DFT results

According to DD-RSH-CAM, Pt_i in orthorhombic Sb2Se3 (Pnma) (remark: this charge state isn't settled) has a distance between Pt and its nearest neighbor Se in the +4 charge state of 2.55 angstrom, a distance between Pt and its nearest neighbor Se in the 0 charge state of 2.40 angstrom, a distance between Pt and its nearest neighbor Se in the -2 charge state of 2.54 angstrom and a distance between Pt and its nearest neighbor Se in the -4 charge state of 2.54 angstrom.
At the DD-PBE0 on HSE06 geometries level, Te on As's site next to a vacancy of Ga in zinc-blende GaAs (F-43m) (charge 0, spin 1, about C3v symmetry, nucleus: Ga with 4 As at 2.44 to 2.47 Å, 2.44 Å from the atom with the most spin, mean of 3 alike) (remark: the ground state is unsure; probably depends on the cell's size) shows a Voronoi spin population of the atom of 0.009 electrons.
At the optB88-vdW//rev-vdW-DF2 level, the reaction Rh(acac)(cod)* → Rh(cyclo[CH2CH2CHCHCH2CHCHCH])(acac)* + H* on Rh(111) precovered with 11.4 Al per nm² (1.57 nm² cell, acac: acetylacetonate, cod: 1,5-cyclooctadiene) (remark: the same calculation in rev-vdW-DF2 missed its lab check on clean surfaces' barriers; the layer has a lower arrangement that the search missed; the search may have missed a lower arrangement of the layer; it binds differently on the clean surface) shows a ΔE_a,app (covered − clean), with gas-phase reference states of -1.14 eV.
According to RPBE//r²SCAN+rVV10, the reaction O-AlMe(OiPr)* + H2 → O-AlH(OiPr)* + CH4 (co-reactant's ligand exchange; following O-H* + AlMe2(OiPr) → O-AlMe(OiPr)* + CH4; the grafted Al is bonded to one O and one OH of the surface) on low-cristobalite SiO2(101) carrying 4.9 single (Q³) SiOH groups per 100 Å² (1.63 nm² cell) (remark: not checked against measurements) has a reactant adsorption energy (negative if bound) of 0.05 eV, an overall reaction energy ΔE (isolated reactants → isolated products) of -0.31 eV, a net energy change for adsorption plus surface reaction, starting from separated reactants and excluding product desorption of -0.20 eV and a desorption energy of the gas-phase product of -0.11 eV.